Y-Mg-Cu compound YMg₃Cu₈ (R3m, No. 160) by r2SCAN -> density of states at the Fermi level 0.51 per eV per atom
ScGaAl (P-6m2) by r2SCAN -> plasma frequency 4.73 eV, Fermi-surface rms average of vF 6.28 ×10⁵ m/s, λ × ρ0 15.2 ×10⁻¹⁶ Ω m², smallest principal plasma frequency 3.97 eV, ωp,max 5.96 eV, resistivity–mean free path product along the best axis 10.3 ×10⁻¹⁶ Ω m²
Sn₃BrCl₅ (C2/m, No. 12) by r2SCAN+rVV10 -> occupied Cl 3p band centre relative to the VBM -2.98 eV
C12H8O4 (P-1) by r2SCAN+rVV10 -> hull distance 167 meV per atom, atomization energy per atom 5.47 eV per atom, mass density 1.65 g/cm^3
potassium thallium indium bromide KTl₂InBr₆ (R-3, No. 148) by r2SCAN+rVV10 -> magnitude of e²qQ/h at the Br site 166 MHz, frequency of the uppermost Br NQR line 83.4 MHz
SbN₂F₅ (Immm, No. 71) by r2SCAN+rVV10 -> K0 17 GPa
C₁₂H₁₃F₃N₂O₅ (P1, No. 1) by r2SCAN+rVV10 -> stiffness matrix element C44 9.5 GPa, stiffness matrix element C55 8.4 GPa, stiffness matrix element C66 17.5 GPa, stiffness matrix element C14 -2.2 GPa, stiffness matrix element C15 -2.5 GPa, stiffness matrix element C16 11.2 GPa
Cd₂Ba₅Sb₅F (Cmcm, No. 63) by r2SCAN+rVV10 -> stiffness matrix element C44 23.5 GPa, stiffness matrix element C55 35.9 GPa, stiffness matrix element C66 24.7 GPa
strontium aluminum titanium oxide Sr₃Al₂TiO₉ (P-3m1, No. 164) by r2SCAN -> R(450 nm) 7 %, R(550 nm) 4 %, R(633 nm) 4 %, R(650 nm) 3 %
Mn-Pd-Pt compound MnPd₅Pt₆ (Immm, No. 71) by r2SCAN -> mean Mn Bader volume 9.7 Å3, mean Pd Bader volume 14.1 Å3, mean Pt Bader volume 16.7 Å3
Cs3GeTe3 (C2/c) by r2SCAN+rVV10 -> number of 5p electrons per cesium atom in filled states 6.0, occupied Cs 5p band centre relative to the VBM -8.39 eV, number of 4s electrons per germanium atom in filled states 1.4, occupied Ge 4s band centre relative to the VBM -8.50 eV, number of 4p electrons per germanium atom in filled states 2.5, number of 5s electrons per tellurium atom in filled states 1.8
copper indium phosphide Cu₅InP (P4/mmm, No. 123) by r2SCAN -> calculated bandgap energy 0.00 eV